First-principles data

| Crystal | Symmetry | Functional | Remark | Excess enthalpy over a mechanical mixture of Ama2 ZnGeAs2 and Ama2 ZnSiAs2 [meV per atom] |
|---|---|---|---|---|
| As8 Ge3 Si1 Zn4 | C2 | HSE | doubtful: it includes the strain energy of another functional's geometry | 3.816 |